First-principles data

triclinic KCu2AsS3 [P-1], (1-11) surface
functional: DFT-r2SCAN
surface energy γ: 0.3 J/m2

orthorhombic Ca2Ni3Ga5 [Ibam], (010) surface
functional: RPBE
E_ad of H using RPBE: -0.12 eV
CO adsorption energy (RPBE): -0.878 eV
relative adsorption energy E_ad(H) − E_ad(CO) at the RPBE level: 0.76 eV

monoclinic gold(III) bromide (AuBr3) [P21/c]
functional: r²SCAN+rVV10
ρ: 6.11 g/cm3
energy relative to the most stable decomposition products: -53 meV/atom
cohesive energy: 2.24 eV per atom

Hf3TiN2 [Pm]
functional: RPBE
remark: −3.21 eV on another face
E_ad of N using RPBE: -2.01 eV

hexagonal Hf5Si3 [P63/mcm], nitrogen interstitial
functional: DFT-r2SCAN
E_bind (single N interstitial): 3.91 eV
lattice volume expansion due to a single nitrogen interstitial: -3.2 Å^3
change in the cell's net magnetic moment due to a single nitrogen interstitial: 0.00 Bohr magnetons

hexagonal Ti2GaN [P63/mmc]
functional: r²SCANh
net magnetic moment μ: 0.0 μB per atom

tetragonal RbNa8Ag4 [I4/mmm]
functional: DFT-r2SCAN
ρ: 3.22 g/cm3
energy relative to the most stable decomposition products: 67 meV/atom
cohesive energy: 1.57 eV per atom
density of states at the Fermi energy: 0.34 per eV per atom

rhombohedral Hf2ZrC2 [R-3m]
functional: DFT-r2SCAN
ρ: 10.32 g/cm3
energy relative to the most stable decomposition products: 46 meV/atom
cohesive energy: 7.63 eV per atom
density of states at the Fermi energy: 0.49 per eV per atom

triclinic Hf15VO32 [P1], (01-2) surface
functional: DFT-r2SCAN
surface energy γ: 1.4 J/m2

cubic WIr31 [Pm-3m]
functional: DFT-r2SCAN
shear elastic modulus: 236 GPa
Young's modulus: 585 GPa

triclinic Be7FeAl8Si8N24 [P1]
functional: DFT-HSE06
computed energy band gap: 3.5 eV

monoclinic Mg16Ag24Ga8F [P2/m], no spin
functional: DFT-r2SCAN
heat of formation: -0.2 eV per atom

LaNi2Zn3 [P6/mmm]
functional: DFT-r2SCAN
ρ: 7.76 g/cm3
energy relative to the most stable decomposition products: 14 meV/atom
cohesive energy: 3.28 eV per atom
density of states at the Fermi energy: 0.66 per eV per atom

tetragonal MnNi4Zn3 [P4/mmm]
functional: DFT-r2SCAN
maximum magnetic moment on an individual atom: 3.67 Bohr magnetons
saturation magnetization: 0.59 T
magnitude of the spin polarization at the Fermi level: 12 %
ferromagnetic stabilization energy relative to the lowest competing magnetic order: 45 meV per magnetic atom

cubic ordered Mg0.25Zn0.75S [P-43m]
functional: DFT-r2SCAN
cell volume per atom: 20 A^3/atom

rhombohedral Ti3WC4 [R-3m], (01-18) surface
functional: DFT-PBEsol
surface energy γ: 1.7 J/m2

tetragonal CaZnBi2 [P4/nmm], (201) surface
functional: DFT-r2SCAN
remark: perhaps lowered by a distortion
surface energy γ: 0.4 J/m2

Sc7GeS5 [Cmcm], neutral S vacancy, S-rich
functional: DFT-r2SCAN
formation enthalpy: 4.3 eV

orthorhombic calcium indium sulfide (CaIn2S4) [Imma]
functional: DD-RSH-CAM with spin-orbit coupling
computed energy band gap: 1.8 eV
experiment: CaIn2S4 (Fd-3m): band gap 1.98 eV

rhombohedral Y3InO6 [R-3]
functional: PBE0
cell volume per atom: 14 A^3/atom

Cu2MgSnTe4 [I-42m], temperature: 300, bands: hse06, doping: 20
functional: r²SCAN's bands fitted to HSE06's (with spin-orbit coupling)
HSE06+SOC band gap of the bands used (negative for band overlap): 0.73 eV

orthorhombic BaAg2Zn3 [Cmcm]
functional: DFT-r2SCAN
heat of formation: -0.2 eV per atom

Ba24VMo7O48 [P1]
functional: DFT-r2SCAN
remark: the magnetic order is undecided
maximum magnetic moment on an individual atom: 0.50 Bohr magnetons
saturation magnetization: 0.01 T
ferromagnetic stabilization energy relative to the lowest competing magnetic order: 0.0 meV per magnetic atom

orthorhombic BaTe2O6 [Cmcm]
functional: HSE06+D3
computed energy band gap: 3.5 eV